Computed values

1. double perovskite Sr2MgMoO6 in I4/m, #87, F_{O}, 8h site at (0.22, 0.29, 0), under the most favorable growth conditions for the defect: r2SCAN with HSE06 band edges (remark: further charges may be stable) defect formation enthalpy with the Fermi energy at midgap -0.94 eV
2. AgCu2TaSe4 in P-42m, #111, N_{Se}, at the defect's most favorable μ limit: r2SCAN+rVV10 with HSE06 band edges (remark: further charges may be stable) formation energy (charge +1, Fermi level at VBM) 3.27 eV, formation energy (charge -1, Fermi level at VBM) 3.48 eV
3. Ag2Zn3F8 in C2/m, #12, S_{F}, Wyckoff 4i, x = 0.1, y = 0, z = 0.67, growth conditions giving the defect its lowest formation energy: r2SCAN with HSE06 band edges (remark: further charges may be stable) formation energy (charge 0, Fermi level at VBM) 1.63 eV, formation energy (charge -1, Fermi level at VBM) 3.68 eV
4. HfSb in P2_13, #198, (1 1 0) face, terminated by Sb over HfSb: DFT-r2SCAN outward relaxation of surface Sb atoms relative to the slab center 0.06 Å
5. ZnGeO3 ilmenite: DFT-r2SCAN V/N 9.9 Å³/atom
6. MoO(PO4) in Cc, #9: r2SCAN+U formation energy per atom -2.25 eV/atom
7. sodalite-type Ca4Al6O13, Vac_{O}×, Wyckoff position 2a at (0, 0, 0), O-rich limit: DFT-r2SCAN ΔEf 6.17 eV
8. Cs4CeO4 in C2/m, #12: r2SCAN+rVV10 V/N 24.2 Å³/atom
9. Nb7B4C4 in Immm, #71: DFT-r2SCAN smallest boron–boron separation d_min 1.83 Å, first-neighbor distance r(Nb–C) 2.12 Å, first-neighbor distance r(Nb–B) 2.36 Å
10. ZrNb3O6 in R-3, #148, (21-34) face, terminated by ZrNb3O6 over ZrNb3O6, from the bulk band edges: DFT-HSE06 IP 4.43 eV
11. Y6MoO12 in R-3, #148: DFT-r2SCAN V/N 13.5 Å³/atom
12. Ca2Pd2Ge in Fdd2, #43, (0 1 0) face, terminated by Ge over Ca and, on the other side, terminated by Ca over 2 Pd: DFT-r2SCAN surface energy averaged over both terminations 1.11 J m⁻², mean tensile surface stress averaged over in-plane directions 1.1 N/m
13. Ca2Ir5B4 in Fmmm, #69, (0 0 1) face, terminated by 2 B over Ca: DFT-r2SCAN work function φ 2.94 eV
14. Hg2GeO4 in Fddd, #70, (1 0 0) face, terminated by 2 O over Hg2Ge: DFT-r2SCAN outward relaxation of surface O atoms relative to the slab center 0.59 Å
15. CaTi2O4-type MgAl2O4, N_{O}, site 4a: 0 0 0: r2SCAN with HSE06 band edges (remark: further charges may be stable) acceptor level (0/−) above Ev 2.43 eV, acceptor level (0/−) below Ec 4.69 eV
16. HfSnSi2O7 in C2, #5, N_{O}, Wyckoff position 2b at (0, 0.63, 0.5): r2SCAN with HSE06 band edges (remark: further charges may be stable) ZPL energy for electron capture by the 0 charge state 2.78 eV, relaxation energy for electron capture in charge state 0 1.24 eV, average phonon energy for electron capture in charge state 0 67 meV, classical barrier height Eb for radiationless electron capture at defect charge 0 0.48 eV, vertical emission energy for radiative electron capture by the 0 state 1.54 eV, emission linewidth at 300 K for electron capture by the 0 charge state 0.73 eV